Q: What does r2SCAN give for Ba₅Er₈O₂₁Zn₄ (No. 87)?
A: The specific heat at constant volume at 298 K is 0.305 kJ/(kg K).